Computed values

In2NAs (100) surface [No. 31], 3.9 Å film by PBE+D3(BJ) -> ionization energy 5.08 eV
Bi2InSbTe6 [No. 6], 2D form, 1 layer by DFT-LDA (remark: doubtful) -> ionization energy 5.33 eV
GeSi5 (100) surface [No. 44], 3.9 Å film, hydrogen-capped by SCAN -> ionization energy 5.31 eV
wurtzite HgS (10-10) surface, 3.7 Å film by r²SCAN -> ionization energy 5.66 eV; vs expt.: HgS (phase not stated): ionisation energy 5.9 eV (photoelectric threshold)
AlPO4 (100) surface [No. 82], 7.6 Å film by GGA-PBEsol -> ionization energy 8.46 eV
SnGeSeTe [No. 26], 2D form, 3 layers by GGA-PBE (remark: doubtful) -> ionization energy 4.16 eV
gallium aluminum phosphide (Ga2AlP3) [No. 119], (100)-oriented surface, 7.7 Å film by GGA-PBE -> ionization energy 5.44 eV
magnesium lead iodide (MgPb3I8) [No. 10], 2D form, 1 layer by PBE0@PBE -> ionization energy 7.03 eV